5-layer stack of BN in Ab Bc Cb Bc Ab stacking, sites lettered from the bottom, anions in capitals; r²SCAN+rVV10 (remark: not checked against measurements); mean electrostatic potential at layer 2's atoms minus layer 1's (from the bottom) 142.5 mV; electron transfer upward from layer 1 to layer 2 -3.29 ×10¹² cm⁻²; mean electrostatic potential at layer 3's atoms minus layer 2's (from the bottom) 5.6 mV; electron transfer upward from layer 2 to layer 3 -0.01 ×10¹² cm⁻²; mean electrostatic potential at layer 4's atoms minus layer 3's (from the bottom) -5.6 mV; electron transfer upward from layer 3 to layer 4 0.01 ×10¹² cm⁻²
AlH(CH3)F adsorbed on Al/Rh-terminated RhAl(110); optB88-vdW//rev-vdW-DF2 (remark: the same calculation in rev-vdW-DF2 missed its lab check); adsorption energy (negative if bound) -2.66 eV; formation energy (against Al(s), CH4(g), HF(g) and H2(g)) -3.17 eV
polar orthorhombic (Pca21) Hf₀.₅Zr₀.₅O₂ with Y on 12.5% of the cation sites and Nb on 12.5% of the cation sites, stress-free, one quasi-random Hf12Zr12Y4Nb4O64 cell, uniform polarization reversal with the polar and spacer layers swapping roles; r2SCAN meta-GGA (remark: not checked against measurements; another path to the same state is lower); switching barrier 45.1 meV per formula unit
ScSi(010) slab with one F atom substituted at the Si site 0.4 Å below its Sc-terminated surface, axes c < a < b, F relaxes off the site; r²SCAN+rVV10 on rescaled rev-vdW-DF2 geometries (remark: the same calculation in rev-vdW-DF2 missed its lab check on pure metals; run without spin, though it may be magnetic); substitution energy (F taken from gaseous HF minus ½ H2, Si returned to solid Si) -0.90 eV; segregation energy (from the like site 5.4 Å deep, negative if this site is favored) -1.07 eV
the reaction CH2C(O)CHCCH* → CH2CCHCCH* + O* on Mo(110); harmonic transition-state theory on RPBE//rev-vdW-DF2; log10 of the forward rate constant in s⁻¹ (200 °C) 5.0; log10 of the forward rate constant in s⁻¹ (300 °C) 6.4; log10 of the forward rate constant in s⁻¹ (400 °C) 7.4; log10 of the backward rate constant in s⁻¹ (300 °C, per site at unit coverages) -6.0
fcc Cu asymmetric Σ75 grain boundary (3 4̄ 0)/(2 1̄1 10) (52.2°) with interstitial F, site ranked 57 of 62 from the most stable by a learned potential, 1.04 solute atoms per nm²; r2SCAN meta-GGA (remark: it moved off that site as it relaxed); shortest F-Cu distance 2.04 Å; Bader charge of the F solute -0.76 e; Voronoi volume of the F solute 11.6 Å³
MoSi₂ in I4/mmm, tetragonal, off-center P on the Mo site; RPBE (remark: not checked against measurements); formation energy relative to that of P's most stable site (extreme Mo-rich limit, where a native defect costs no energy) 8.29 eV; formation energy relative to that of P's most stable site (extreme Si-rich limit, where a native defect costs no energy) 0.25 eV; formation energy relative to that of P's most stable site (chemical potentials midway between their two extremes) 4.27 eV
InGaZnO₄ in a low-density amorphous state at 4.75 g/cm³, Ga atom (bonded to 4 O at 1.82 to 1.94 Å), defect-free, quenched sample 8; r2SCAN meta-GGA (remark: such values missed their lab check; a learned potential made the glass); quadrupole coupling C_Q of ⁷¹Ga -24.6 MHz; field-gradient asymmetry η 0.87